BeAlF5 (space group Pnma)
functional: DFT (r2SCAN)
shear modulus μ: 42 GPa
elastic modulus (E): 102 GPa

La2CuAlO6 (space group R-3)
functional: DFT (r2SCAN)
shear modulus μ: 84 GPa
elastic modulus (E): 219 GPa

BaHfAs2 (space group R-3m)
functional: DFT (r2SCAN)
shear modulus μ: 43 GPa
elastic modulus (E): 108 GPa

NaLi5Ga7AlSb2Te12 (space group P1)
functional: DFT (r2SCAN)
shear modulus μ: 17 GPa
elastic modulus (E): 43 GPa